{"compound": "OH-terminated amorphous SiO2 (4.1 OH nm⁻²)", "system": "band of the O-H stretch of hydrogen-bonded OH bonded to Si (the higher in wavenumber of 2 such; 2 modes per cell), 1.5 nm² cell", "method": "DFT (PBEsol)", "remark": "one small patch, and a learned potential made the glass", "mean length of the stretching bonds [Å]": 0.989}
{"compound": "Si(001)-2×1 with all other surface sites capped by H", "system": "band of the antisymmetric N-H stretch of NH2 bonded to Ge (one mode per cell) at the reacting site after the step NH3(g) → NH2* + H* (at the two atoms of one dimer (bare Ge and bare Ge)), 2.4 nm² cell", "method": "rev-vdW-DF2", "remark": "the product may have lower forms", "mean length of the stretching bonds [Å]": 1.024}